First-principles data

- MnCoAs2 (Pnnm): r²SCAN magnetisation 0.81 T, spin polarisation at Fermi level 45 %
- monoclinic U2Ce4O11 (C2): r2SCAN+U magnetisation 0.28 T, spin polarisation at Fermi level 100 %